First-principles data

Calculations on Nd4Zr3TiO14 (R-3m) with hybrid DFT (HSE06) (remark: 4f levels left out) yield a calculated direct band gap of 4.90 eV.

With the study of a defect (r2SCAN+rVV10, against HSE06's band edges), we obtain for Pd replacing In (Pd_In) in wurtzite indium antimonide (P63mc, #186) a defect formation energy for a midgap Fermi level, minimized over the allowed atomic chemical potentials of 2.00 eV.

Calculations on spinel Rh2CoS4 with DFT (r2SCAN) yield an E_f of -0.61 eV per atom.

With DFT (r2SCAN), we obtain for Ca3Ir2In2 (Pbcm) a lowest antisite pair formation energy of 0.65 eV.

Calculations on Y4PtS2 (Cmcm) with DFT (r2SCAN) yield a D_calc of 6.12 g cm⁻³, an energy relative to competing phases of 13 meV/atom, an atomisation energy per atom of 5.73 eV per atom and a DOS at EF of 0.47 per eV per atom.

Calculations on Ru2ThB2 (Fddd, #70) with DFT (r2SCAN) yield a modulus of rigidity (G) of 59 GPa and an elastic modulus of 162 GPa.

Calculations on the (20-25) surface of Cu3IrMg2 (R-3m, #166) with DFT (r2SCAN) yield a surface energy of 1.61 J m-2.

With hybrid DFT (HSE06), we obtain for SnCu2Te3 (Cc, #9) a calculated direct band gap of 0.39 eV.

With r2SCAN+U+rVV10, we obtain for the (10-10) surface of 2H-copper aluminum oxide (P63/mmc, #194) a surface energy of 1.37 J m-2.

Calculations on CuBa (P63/mmc, #194) (pH: 7) with a Pourbaix diagram yield an energy above the Pourbaix hull at pH = 7 and E = 1.23 V of 4.47 eV per atom, a mole fraction of constituent elements other than O and H leached or evolved as gas at 1.23 V, pH 7 of 50 % and a Pilling–Bedworth ratio for the O-containing solids formed at pH 7 and 1.23 V of 0.3.

Calculations on Zn7Sb2O12 (C2/c, #15) with DFT (r2SCAN) yield a modulus of rigidity (G) of 60 GPa and an elastic modulus of 159 GPa.

With r2SCAN+rVV10, we obtain for Al4Nb2Tm (I4/mmm, #139) a mean atomic volume of 18.2 Å^3/atom.

With hybrid DFT (HSE06), we obtain for In5SnSb3Te (C2221) a calculated direct band gap of 0.34 eV and a calculated Eg (with SOC) of 0.11 eV.

With DFT (r2SCAN), we obtain for ZnNiPt2O6 (Cmmm) a net magnetization of 0.00 Bohr magnetons per atom.

Calculations on the (150) surface of Zr3BiN (Cmcm) with DFT (r2SCAN) yield a vacuum work function of 3.48 eV.

Calculations on Pd8As2Te (C2/m, #12) with DFT (r2SCAN) yield a D_calc of 10.56 g cm⁻³, an energy relative to competing phases of 24 meV/atom, an atomisation energy per atom of 4.04 eV per atom and a DOS at EF of 0.39 per eV per atom.

Calculations on TaAu3Te4 (P-43m, #215) with r2SCAN+rVV10 yield a calculated band gap of 1.36 eV.

With r2SCAN+rVV10, we obtain for (NO2)8Pt(AsF6)7F6 (P-1) (remark: the magnetic order is undecided) a net magnetization of 0.01 Bohr magnetons per atom.

With hybrid DFT (HSE06), we obtain for Ca4As3 (Pbam) a calculated band gap of 1.13 eV.

With HSEsol, we obtain for BaMg8Cd23Se32 (P-42m) a calculated Eg (with SOC) of 1.83 eV, a D_calc of 5.06 g cm⁻³ and an energy relative to competing phases of 30 meV/atom.

Calculations on a neutral missing W atom (V_W) in trirutile WCr2O6 with DFT (r2SCAN) yield a net magnetic moment of the vacancy supercell relative to the pristine supercell of 0.00 Bohr magnetons.

With r2SCAN+rVV10, we obtain for PtSbI (Pmmn) a D_calc of 8.33 g cm⁻³, an energy relative to competing phases of -4 meV/atom, an atomisation energy per atom of 3.83 eV per atom and a DOS at EF of 0.23 per eV per atom.

With DFT (r2SCAN), we obtain for zirconium tetrafluoride (ZrF4) (P21/c, #14) a B0 of 102 GPa.

Calculations on InPt2Tb (P63/mmc, #194) with DFT (r2SCAN) yield a modulus of rigidity (G) of 42 GPa and an elastic modulus of 114 GPa.

With DFT (r2SCAN), we obtain for the (170) surface of Mn2CoAl2B2 (Cmmm) a surface energy of 2.45 J m-2.

With r2SCAN+rVV10, we obtain for Cu8Ge3 (C2/m) a mean atomic volume of 12.4 Å^3/atom.

With DFT (r2SCAN), we obtain for Ba3GeO5 (I4/mcm, #140) (remark: or more) a hole effective mass in the heaviest direction of 50 m_e.

With DFT (r2SCAN), we obtain for Al72BiO72N23 (P3m1, #156) a mean atomic volume of 9.2 Å^3/atom.

With DFT (r2SCAN), we obtain for Fe12As5 (R32, #155) a largest atomic magnetic moment of 2.99 Bohr magnetons, a magnetization of 1.51 T and a spin polarization ratio at the Fermi energy (absolute value) of 39 %.

With DFT (r2SCAN), we obtain for Y4SeS2 (R-3m) a B0 of 77 GPa.

With DFT (r2SCAN), we obtain for TbOBr (P4/nmm, #129) (remark: 4f moments left out) a net magnetization of 0.00 Bohr magnetons per atom.

Calculations on UFeRh2 (P4/mmm) with DFT (r2SCAN) yield a net magnetization of 0.37 Bohr magnetons per atom.